Ta2CrPt9 (space group P4/mmm) | DFT-r2SCAN (remark: metallic, and in good metals electrons carry most of the heat) | B/G ratio 2.33 | speed of longitudinal sound waves 4.54 km s⁻¹ | transverse sound velocity 2.37 km s⁻¹ | average elastic wave velocity vm 2.65 km s⁻¹ | ΘD 317 K | minimal lattice thermal conductivity (k_min) 0.83 W/(m K)
manganese thiochromite (MnCr2S4) (space group C2/m) | DFT-r2SCAN | stiffness matrix element C46 -12.4 GPa
AgAlSeS (space group Cc) | r2SCAN shifted to the HSE06 gap | index of refraction at 589 nm for light polarized 17° from the c-axis 2.42 | refractive index for 589 nm light polarised parallel to the b-axis 2.49 | real part of the refractive index at 589 nm with the electric field 20° off the a axis 2.50
Li3MnSbO6 (space group C2) | r2SCAN+U | effective mass of electrons along the crystallographic b axis 2.9 m₀ | electron effective mass at 13° from [101] 5.2 m₀ | electron effective mass at 13° from [10−1] 14 m₀
GaRhF6 (space group R-3) | DFT-r2SCAN | Ga 4s electron count per atom (filled states) 0.4 | VBM-referenced center of mass of the occupied Ga 4s partial DOS -7.90 eV | Ga 4p electron count per atom (filled states) 0.5 | VBM-referenced center of mass of the occupied Ga 4p partial DOS -5.84 eV | Rh 4d electron count per atom (filled states) 7.0 | VBM-referenced center of mass of the occupied Rh 4d partial DOS -1.70 eV
Sc3CrC4 (space group Immm) | DFT-r2SCAN | mean Bader atomic volume of scandium 9.7 Å³ | mean Bader atomic volume of chromium 12.3 Å³ | mean Bader atomic volume of carbon 12.8 Å³
Fe4RhAl5 (space group Pmmm) | DFT-r2SCAN | Fe 3d electron count per atom (filled states) 6.9 | centroid of the occupied Fe 3d PDOS (EF = 0) -2.45 eV | Rh 4d electron count per atom (filled states) 8.5 | centroid of the occupied Rh 4d PDOS (EF = 0) -3.24 eV | Al 3p electron count per atom (filled states) 2.3 | centroid of the occupied Al 3p PDOS (EF = 0) -4.25 eV
ZrS2Br2 (space group P-1) | r2SCAN+rVV10 | shortest S–S distance 2.06 angstrom | dNN(Zr–S) 2.60 angstrom | dNN(Zr–Br) 2.71 angstrom